Calculated properties

Within DFT-PBEsol, Cd6S5Se [C222] is found to have a mh* (harmonic average over directions) of 0.247 mₑ.
SrPbMgH6 [P3m1, trigonal] was studied in LAK, where its mh* (harmonic average over directions) equals 0.698 mₑ.
SnPb2TeO4Br2 [Amm2, orthorhombic] was studied in DFT-PBEsol, where its mh* (harmonic average over directions) equals 0.951 mₑ.
Cs2GeCl5Br [I4mm, tetragonal] (uniaxial strain ∥ [001]: +3%, transverse dimensions constant) was studied in DFT-PBEsol, where its mh* (harmonic average over directions) equals 1.443 mₑ, its ΔE vs. the undeformed cell equals 0.335 meV per atom and its stress along the uniaxial loading direction (positive for tension) equals 0.476 GPa.
Within TASK, BaSBr [C2/m, monoclinic] is found to have a mh* (harmonic average over directions) of 2.714 mₑ.
Within TPSS, BaSr2CaS4 [Cmmm] is found to have a mh* (harmonic average over directions) of 0.547 mₑ.
KMgIrCl6 [P312, trigonal] was studied in optB88-vdW, where its mh* (harmonic average over directions) equals 3.004 mₑ.
C9H9ClO3 [P2_1, monoclinic] (external pressure of 0.5 GPa) was studied in MS0, where its mh* (harmonic average over directions) equals 2.441 mₑ.